Formula	Symmetry	Case	Method	Result
CrTaSi	Pnma, no. 62	spin-restricted	r²SCAN	formation energy from the elements -0.4 eV atom⁻¹
Th3P4	I-43d, no. 220	-	r²SCAN	magnetic moment per atom 0.0 μ_B/atom
PtRb3H5	P4/mbm, no. 127	-	r²SCAN	mean atomic volume 20 A^3/atom
Co2VB6	P6/mmm, no. 191	-	r²SCAN	formation energy from the elements -0.2 eV atom⁻¹